{"compound": "PbS₂SeSn₂", "space_group": "No. 36", "method": "DFT (LDA)", "atomic volume [Å3/atom]": 24.9}
{"compound": "O₂Pb", "space_group": "No. 58", "system": "under an applied pressure of 1.5 GPa", "method": "DFT (LDA)", "remark": "doubtful: the cell may not be fully relaxed", "lowest Γ-point phonon frequency excluding acoustic modes (imaginary reported as negative) [cm-1]": -30.99}